Computed values

Task: estimate the DFT (r2SCAN) result for TaNbMnRu in #99.
Answer: interband ε2 (3 eV) 26 and interband ε2 (5 eV) 17